Simulation summary

Task: estimate the transition-state theory on rev-vdW-DF2//r2SCAN+rVV10 result for bis(cyclopentadienyl)ruthenium adsorbed on OH-terminated wurtzite ZnO(0001) with a bridging hydroxyl density of 5.6 nm⁻² (1.08 nm² cell) (remark: not checked against measurements; the polar slab has an unscreened field).
Answer: activation energy of non-dissociative desorption at 250 °C (Arrhenius) 0.47 eV, common logarithm of k_des in s⁻¹ for the molecularly adsorbed species leaving intact at 150 °C 10.5, common logarithm of k_des in s⁻¹ for the molecularly adsorbed species leaving intact at 250 °C 11.6, common logarithm of k_des in s⁻¹ for the molecularly adsorbed species leaving intact at 350 °C 12.3 and common logarithm of k_des in s⁻¹ for the molecularly adsorbed species leaving intact at 450 °C 12.8

Q: What does transition-state theory on rev-vdW-DF2//r2SCAN+rVV10 give for methoxo(methyl)bis(methylcyclopentadienyl)hafnium adsorbed on α-cristobalite SiO2(101) slab terminated by single silanols at a coverage of 4.9 nm⁻² (1.63 nm² cell) (remark: not checked against measurements)?
A: The activation energy of non-dissociative desorption at 250 °C (Arrhenius) is 0.90 eV, the common logarithm of k_des in s⁻¹ for the molecularly adsorbed species leaving intact at 150 °C is 8.8, the common logarithm of k_des in s⁻¹ for the molecularly adsorbed species leaving intact at 250 °C is 10.9 and the common logarithm of k_des in s⁻¹ for the molecularly adsorbed species leaving intact at 350 °C is 12.3.